Computed values

optPBE-vdW run on MnCaSe2 (R-3m, No. 166) (remark: not the ground state) finished: E_f = -1.22 eV atom⁻¹
vdW-DF-cx run on InGaAlSb3 (Cm) finished: theoretical min. direct gap = 0.224 eV